Q: What does PBEsol give for orthorhombic GaB4N3P2 (#44)?
A: The CBM effective mass is 0.43 m_e.

Q: What does PET-OMat-S (machine-learned potential) give for rhombohedral Cd7S2Se2Te3 (#160)?
A: The lowest zone-centre optic mode frequency (negative when imaginary) is 16.26 1/cm, the average κL at 300 K is 3.042 W m⁻¹ K⁻¹, the κL perpendicular to c at 300 K is 2.981 W m⁻¹ K⁻¹, the lattice contribution to the c-axis thermal conductivity at 300 K is 3.164 W m⁻¹ K⁻¹ and the directionally averaged lattice thermal conductivity at 300 K without isotope scattering is 3.081 W m⁻¹ K⁻¹.

Task: estimate the r2SCAN result for ZrAuCuIn (F-43m) (on the lattice of ZrIrCuIn).
Answer: N(E) within ~0.2 eV of EF 0.326 states/eV per atom, average vF 7.027 10⁵ m/s, ħω_p (directional average) 5.240 eV and direction-averaged ρλ 13.69 10⁻¹⁶ Ω m²

Q: What does PBEsol give for Zn6S3Se2Te (P3m1)?
A: The modulus of rigidity (Hill average) is 29.41 GPa, the E_Hill is 76.93 GPa, the stiffness matrix element C11 is 108.0 GPa, the stiffness matrix element C12 is 49.05 GPa and the stiffness matrix element C13 is 39.31 GPa.

Q: What does HSE06 give for orthorhombic CsHO (#36) (+1.5% equibiaxial strain in (001))?
A: The calculated direct band gap is 5.192 eV, the E_strained − E_unstrained is 0.390 meV atom⁻¹ and the mean in-plane stress σ∥ (positive = tensile) is 0.256 GPa.

Task: estimate the optB88-vdW result for tetragonal Pd5Sn7 (#107).
Answer: N(E) within ~0.4 eV of EF 0.393 states/eV per atom

Q: What does optB88-vdW give for GeSi11C2 (R3m)?
A: The N(E) within ~0.4 eV of EF is 0.089 states/eV per atom.

Q: What does r2SCAN give for tetragonal Fe2Ni3Pd (#123)?
A: The vt (polycrystal) is 2.811 km s⁻¹ and the elastic Debye temperature θD is 412.8 K.